PBEsol run on hexagonal SiSn (No. 186) (remark: doubtful: it includes the strain energy of another functional's geometry) finished: ΔE (vs. P-3m1 phase) = -81.62 meV/atom
PET-OMat-S (machine-learned potential) run on BiTe (R-3m) (remark: doubtful: it includes the strain energy of another functional's geometry) finished: ΔE (vs. P-3m1 phase) = 129.8 meV/atom